Simulation summary

[r2SCAN with the coupling to phonons] Sc₂CuSi₃ (#187), spin-orbit: if heavy: Sommerfeld coefficient γ (r2SCAN, SOC-corrected where applicable) = 7.64 mJ/(mol K²)
[r2SCAN] MgCdZr₈N₁₂ (#10): formation enthalpy = -1.59 eV/atom
[r2SCAN] copper iron selenide (CuFeSe₂) (#111): formation enthalpy = -0.39 eV/atom
[r2SCAN+rVV10] Sb4Se5S (R3m): rigidity modulus = 22 GPa, Young's modulus = 55 GPa
[strained cells' levels (r2SCAN, without spin-orbit coupling)] KNaGa₂Bi₂Sb₆ (#31), temperature: 600, bands: hse06, carriers: electrons, doping: 19: electron deformation potential = 2.8 eV
[r2SCAN] SrMgZnN2 (P-3m1): theoretical electronic band gap = 1.38 eV
[r2SCAN] (001)-oriented Ni₄BeSi surface (#123), spin-restricted: surface energy = 2.58 J/m2
[r2SCAN+rVV10] thallium(I) dihydrogen phosphate (TlH₂PO₄) (#2): magnetic moment = 0.00 μ_B/atom
[LDA] tantalum carbosulfide (Ta₂CS₂) (#166): V/N = 15.1 Å3/atom
[r2SCAN+rVV10] ThTe₂S (#63): formation enthalpy = -1.29 eV/atom
[HSE06] lithium iodide (LiI) (#129): theoretical smallest direct gap = 5.14 eV; vs experimental value: LiI (Fm-3m): band gap = 6.0 eV
[G0W0 from r2SCAN (with r2SCAN's spin-orbit coupling added)] tungsten(VI) oxide (WO₃) (#167): theoretical minimum direct band gap (G0W0+SOC) = 1.87 eV, theoretical minimum direct gap minus fundamental gap from G0W0 with spin-orbit coupling = 0.03 eV